Computed values

## Si in place of one Mo atom 2.4 Å below the Si-terminated hexagonal MoSi2(10-11) surface
BEEF-vdW on rescaled rev-vdW-DF2 geometries results
remark: the same calculation in rev-vdW-DF2 missed its lab check on pure metals
ΔE_sub (Si from Si(s), Mo to Mo(s)): 3.24 eV
seg. energy (ref. like site at depth 4.6 Å, negative favors this site): -1.01 eV